Computed values

Q: What does PBEsol on HSE06 geometries give for a Cu–Sn defect pair (Cu_i–Sn_Si) in α-quartz O2Si (No. 154) (charge +2, spin 1/2, about C1 symmetry, nucleus: Sn with 4 O at 1.86 to 2.00 Å, part of the defect, 2.98 Å from the atom with the most spin)?
A: The atomic spin population (Voronoi partitioning) is 0.001 electrons.

Task: estimate the optB86b-vdW on r2SCAN geometries result for Ga on Ta's site in TaB2 (P6/mmm) (remark: not checked against measurements).
Answer: solution energy of Ga relative to bulk Ga and bulk Ta 3.98 eV

Q: What does optB88-vdW on rev-vdW-DF2 geometries give for an ordered monolayer of the thiol C4H10S (R-SH → RS* + ½ H2, R = butyl) on (0001) face of bare rhenium (surface density 3.81 molecules per nm², 1 in each cell) (remark: not checked against measurements; noisy by about 0.05 eV)?
A: The work function Φ of the uncoated substrate is 5.26 eV.

Q: What does RPBE+D4 give for Cl diffusion in the Rh bulk (remark: the same calculation in r2SCAN missed its lab check)?
A: The E_m of the substitutional Cl–Rh vacancy pair is 2.51 eV.